Computed values

Calculations on the (100) face of sodium zinc phosphide NaZnP (P4/nmm) (10.0 Å film) with PBEsol yield an average nearest-neighbour interatomic distance of 2.584 angstrom, a separation of the film's two opposite outermost atomic planes of 8.163 angstrom and a shortest interatomic distance of 2.301 angstrom.